Calculated properties

Crystal  Space group  System  Theory  Remark  Result
MoSSe  P-3m1  substitutional Cl on the S site (Cl_S), substitution level 1/8  PBE+D3(BJ)  doubtful  net spin magnetic moment per cell 0.119 μ_B; highest spin magnetic moment among all atomic sites 0.035 μ_B
ordered Ga0.5Al0.5Sb  P3m1  neutral Sb antisite on the Ga site (Sb_Ga), cell size N_atoms = 36  DFT (LDA)  doubtful  net spin magnetic moment per cell 0.135 μ_B; highest spin magnetic moment among all atomic sites 0.023 μ_B
Zn2VAsO7  Cm  Br substituting for O (site 3 of 5), 1 in 21  DFT (PBE)  -  net spin magnetic moment per cell 1 μ_B; highest spin magnetic moment among all atomic sites 1.021 μ_B
Zn3SO6  R3  substitutional Cu on the Zn site (Cu_Zn) (site 3 of 3), substitution level 1/12  revPBE  -  net spin magnetic moment per cell 1 μ_B; highest spin magnetic moment among all atomic sites 0.541 μ_B
β-Si3N4  -  neutral N antisite on the Si site (N_Si), cell size N_atoms = 28  DFT (PBE)  doubtful  net spin magnetic moment per cell 0.452 μ_B; highest spin magnetic moment among all atomic sites 0.093 μ_B
NbO2  I41/a  substitutional vanadium on the Nb site, substitution level 1/8  DFT (PBE)  doubtful: the moment doesn't fit the electron count, so bands are partly filled on this k-mesh  net spin magnetic moment per cell 3.231 μ_B; highest spin magnetic moment among all atomic sites 2.040 μ_B
marcasite-type FeP2  -  neutral P antisite on the Fe site (P_Fe), cell size N_atoms = 24  DFT (r2SCAN)  -  net spin magnetic moment per cell 1.05 μ_B; highest spin magnetic moment among all atomic sites 0.657 μ_B
PbTi2SnO6  P4mm  substitutional F on the O site (F_O) (1-fold site), dopant: F, 8.33%  DFT (PBEsol)  doubtful  net spin magnetic moment per cell 0.156 μ_B; highest spin magnetic moment among all atomic sites 0.050 μ_B
ordered Na0.5K0.5Cl  P4/mmm  substitutional Se on the Cl site (Se_Cl) (next to 2 K and 4 Na), substitution level 1/16  DFT (PBE)  -  net spin magnetic moment per cell 0.998 μ_B; highest spin magnetic moment among all atomic sites 0.511 μ_B
K2TaNbO6  Pm  neutral O vacancy (V_O) (site 5 of 5), cell size N_atoms = 30  DFT (r2SCAN)  doubtful  net spin magnetic moment per cell 0.166 μ_B; highest spin magnetic moment among all atomic sites 0.035 μ_B
Ga3Al3P5As  P3m1  neutral P vacancy (V_P) (site 5 of 5), cell size N_atoms = 36  WC  doubtful  net spin magnetic moment per cell 0.244 μ_B; highest spin magnetic moment among all atomic sites 0.022 μ_B
delafossite AgAlO2  R-3m  neutral Ag vacancy (V_Ag), cell size N_atoms = 28  DFT (PBEsol)  -  net spin magnetic moment per cell 1 μ_B; highest spin magnetic moment among all atomic sites 0.091 μ_B
ordered AlP0.6As0.4  I-4m2  neutral As vacancy (V_As), cell size N_atoms = 50  DFT (r2SCAN)  -  net spin magnetic moment per cell 1 μ_B; highest spin magnetic moment among all atomic sites 0.051 μ_B
ordered In0.25Al0.75As  R3m  substitutional Sn on the As site (Sn_As) (site 4 of 4), dopant: Sn, 25%  DFT (PBEsol)  doubtful  net spin magnetic moment per cell 0.257 μ_B; highest spin magnetic moment among all atomic sites 0.061 μ_B
B1 NaF  -  neutral Na vacancy (V_Na), cell size N_atoms = 32  PW91  -  net spin magnetic moment per cell 1 μ_B; highest spin magnetic moment among all atomic sites 0.096 μ_B
ordered In1.5Ga0.5O3  R3  substitutional Zn on the Ga site (Zn_Ga), substitution level 1/4  DFT (PBE)  -  net spin magnetic moment per cell 0.999 μ_B; highest spin magnetic moment among all atomic sites 0.101 μ_B
ScSbSeTe2  Cm  Sn substituting for Sc (9-fold site), 1 in 6  DFT (LDA)  doubtful  net spin magnetic moment per cell 0.154 μ_B; highest spin magnetic moment among all atomic sites 0.022 μ_B
Ge2SiN4  Cc  neutral Ge vacancy (V_Ge) (site 1 of 2), cell size N_atoms = 28  DFT (PBEsol)  -  net spin magnetic moment per cell 4.001 μ_B
ZrO2  P42/nmc  P substituting for O, 1 in 16  DFT (LDA)  -  net spin magnetic moment per cell 0.999 μ_B; highest spin magnetic moment among all atomic sites 0.218 μ_B
ordered Ge0.5Si2.5N4  I-4  substitutional Bi on the Si site (Bi_Si) (site 2 of 2), substitution level 1/10  DFT (LDA)  doubtful  net spin magnetic moment per cell 0.387 μ_B; highest spin magnetic moment among all atomic sites 0.053 μ_B
ordered Zr0.25Ti0.75O2  C222  neutral O vacancy (V_O) (site 3 of 3), cell size N_atoms = 36  optB88-vdW  doubtful: the moment doesn't fit the electron count, so bands are partly filled on this k-mesh  net spin magnetic moment per cell 1.35 μ_B; highest spin magnetic moment among all atomic sites 0.305 μ_B
InAlO3  R32  neutral In vacancy (V_In), cell size N_atoms = 40  DFT (PBEsol)  -  net spin magnetic moment per cell 3 μ_B; highest spin magnetic moment among all atomic sites 0.369 μ_B
413 MAX phase Ti4AlN3  -  substitutional Ge on the Al site (Ge_Al), dopant: Ge, 25%  DFT (PBE)  doubtful  net spin magnetic moment per cell 0.255 μ_B; highest spin magnetic moment among all atomic sites 0.038 μ_B
BaSr2Ti3O9  P4/mmm  neutral O vacancy (site 4 of 4), 30-atom cell  DFT (PBEsol)  doubtful: the moment doesn't fit the electron count, so bands are partly filled on this k-mesh  net spin magnetic moment per cell 1.011 μ_B; highest spin magnetic moment among all atomic sites 0.165 μ_B